Calculated properties

formula & space group & method & result \\
\hline
AcBiTe & I4/mmm & r2SCAN & net magnetic moment 0.00 μB/atom \\
Li2MgZnGa2 & I41/amd & r2SCAN & formation energy -0.22 eV/atom \\